formula & symmetry & functional & result \\
\hline
In$_5$O$_5$(OH)Cl$_4$ & No. 11 & optB86b-vdW & E$_f$ -1.50 eV/atom \\
Co$_7$GeN & No. 216 & r2SCAN meta-GGA & calculated electronic band gap 0.00 eV \\
BaSc$_4$Ru$_3$Ge & No. 129 & r2SCAN meta-GGA & surface energy γ of the lowest-energy face in its most stable termination 0.24 J m-2; WF of the most easily formed facet in its most stable termination 1.87 eV \\
defect chalcopyrite zinc gallium telluride & No. 82 & r²SCAN+rVV10 & E$_f$ -0.45 eV/atom \\
TlSbO$_4$ & No. 14 & r2SCAN meta-GGA & B$_0$ 152 GPa \\
Bi$_2$Si$_3$O$_9$ & No. 176 & derived from HSE06, and from the study of self-trapping (r²SCAN, with the carrier's self-interaction removed), with any spin-orbit correction & calculated band gap (including any spin-orbit correction) minus the self-trapped electron level depth 3.09 eV \\
RhTi$_3$Se$_6$ & No. 162 & r2SCAN meta-GGA & magnetic moment per atom 0.00 Bohr magnetons per atom \\
palladium difluoride & No. 87 & HSE06 hybrid DFT & calculated lowest direct bandgap 3.50 eV \\